ordered Na2CdSTe0.5Se0.5 [Cm, no. 8] by PBEsol+D3(BJ) (remark: doubtful: it includes the strain energy of another functional's geometry) → enthalpy of mixing ΔH_mix from the P3m1 end members Na2CdSTe and Na2CdSSe 3.336 meV per atom